Computed values

According to rev-vdW-DF2//r2SCAN+rVV10, the silicon (111) surface, fully hydrogen-terminated with one H per top Si atom, after adsorbing 5.2 H per nm² (lateral cell area of 1.15 nm²) (remark: a rebuilt layer, which a real surface needn't reach; r2SCAN+rVV10 missed its lab check on level shifts) has a shift of the vacuum level from the unmodified surface (against the potential deep in the slab) of 0.07 eV.